DFT results

compound & symmetry & system & method & remark & result \\
\hline
BiB$_2$O$_4$F & #145 & O on the F site & r2SCAN with HSE06 band edges & further charges may be stable & E(0/−) - E$_{VBM}$ 1.66 eV; E$_{CBM}$ - E(0/−) 4.29 eV \\
beta-Si$_3$N$_4$ & - & defect pair of Si on the N site and an O interstitial defect & DFT (r2SCAN) & Si_N–O_i can rearrange into a lower defect & E(−/3−) - E$_{VBM}$ 4.21 eV \\
chalcopyrite Ga$_{0.5}$Al$_{0.5}$P & - & O atom occupying a P lattice site & hybrid DFT (HSE06) & further charges may be stable & E(+/−) - E$_{VBM}$ 1.57 eV; E$_{CBM}$ - E(+/−) 0.71 eV \\
ScInSe2 & R3m & Sc on In's site & r2SCAN+rVV10 with HSE06 band edges & further charges may be stable & E(+/0) - E$_{VBM}$ 0.09 eV; E$_{CBM}$ - E(+/0) 0.31 eV \\
H-type La$_2$Si$_2$O$_7$ & - & Al atom occupying a Si lattice site, crystallographic site 2i, (x, y, z) = (0.16, 0.19, 0.41) & r2SCAN with HSE06 band edges & - & E(0/−) - E$_{VBM}$ 1.39 eV; E$_{CBM}$ - E(0/−) 5.45 eV \\
SrBe$_2$N$_2$ & #140 & S atom occupying a N lattice site & hybrid DFT (HSE06) & - & E(+/0) - E$_{VBM}$ 3.02 eV; E$_{CBM}$ - E(+/0) 0.04 eV \\
CdBe$_2$Se$_3$ & #43 & missing Cd atom & hybrid DFT (HSE06) & further charges may be stable & E(2+/0) - E$_{VBM}$ 0.31 eV; E$_{CBM}$ - E(2+/0) 3.04 eV; E(0/2−) - E$_{VBM}$ 0.95 eV; E$_{CBM}$ - E(0/2−) 2.39 eV \\
SrIn$_2$P$_2$ & #194 & C atom occupying a P lattice site & r2SCAN+rVV10 with HSE06 band edges & - & E(0/−) - E$_{VBM}$ 0.01 eV; E$_{CBM}$ - E(0/−) 1.01 eV \\
ZrAuIn & #216 & missing Au atom & r2SCAN with HSE06 band edges & - & E(0/−) - E$_{VBM}$ 0.05 eV; E$_{CBM}$ - E(0/−) 0.63 eV \\
smithsonite (ZnCO$_3$) & - & missing Zn atom & hybrid DFT (HSE06) & further charges may be stable & E(−/2−) - E$_{VBM}$ 0.89 eV; E$_{CBM}$ - E(−/2−) 4.93 eV \\
Rb$_2$Li$_2$SiO$_4$ & #2 & Si on the Li site, crystallographic site 2i, (x, y, z) = (0.43, 0.19, 0.44) & r2SCAN with HSE06 band edges & further charges may be stable & E(3+/+) - E$_{VBM}$ 2.48 eV; E$_{CBM}$ - E(3+/+) 3.25 eV \\
Na$_2$PtH$_6$ & #225 & missing H atom & DD-RSH-CAM & - & E(+/0) - E$_{VBM}$ 3.39 eV; E$_{CBM}$ - E(+/0) 2.67 eV; E(0/−) - E$_{VBM}$ 4.74 eV; E$_{CBM}$ - E(0/−) 1.31 eV \\